Calculated properties

PBE+D3(BJ) gives sodium bismuth sulfide (NaBiS2) (space group No. 166) (at 4.5 GPa) a V/N of 21 A^3/atom.